HSEsol gives LuBi3O6 (space group R3) a magnetic moment per atom of 0.00 μB/atom. r2SCAN meta-GGA gives PbGeO3 (space group Cmc2_1) a mass density of 6.68 g/cc, an energy relative to competing phases of 56 meV atom⁻¹ and a cohesion energy of 4.64 eV per atom. In the lab, PbGeO3 (phase not stated) shows a density of 6.54 g/cm³ (single crystal). G₀W₀@r2SCAN gives CuAuTe (space group Pnma) (start: r²SCAN) an excited-electron lifetime at 2 eV from one-shot GW of 7.4 fs, an inelastic mean free path (IMFP) of 2 eV electrons from G₀W₀ of 3.7 nm, an inelastic lifetime τ of 2 eV holes in the G0W0 approximation of 9.9 fs, an inelastic scattering length of holes at 2 eV in the G0W0 approximation of 2.6 nm and an inelastic mean free path (IMFP) of 5 eV electrons from G₀W₀ of 1.7 nm. r2SCAN meta-GGA predicts that Mg5ZnSn6Sb12 (space group P1) has a B0 of 42 GPa.